DFT results

ordered SnS0.2Te0.8 (Imm2, no. 44), at 2 GPa by hybrid DFT (HSE06) → computed E_g 0.00 eV
Au3 Bi1 (Pmmn, no. 59) by HISS → computed E_g 0.00 eV